Computed values

rev-vdW-DF2 gives O absorbed interstitially just under the (100) surface of Rh (1.7 O atoms/nm², most stable site up to 2.15 Å deep) (remark: this method missed its lab check on pure metals) an absorption energy (O taken from gaseous H2O minus H2, negative if exothermic) of 2.58 eV and an energy relative to O on the surface of 2.39 eV.
RPBE on rescaled rev-vdW-DF2 geometries gives Si at a subsurface interstitial site of the Al/Ru-terminated RuAl(110) surface (1.3 Si atoms/nm², most stable site 2.15 to 4.3 Å deep) (remark: the same calculation in rev-vdW-DF2 missed its lab check on pure metals; metastable, as a structure with a displaced host atom lies over 1 eV lower) an absorption energy (Si taken from solid Si, negative if exothermic) of 3.55 eV and an energy relative to Si on the surface of 4.60 eV.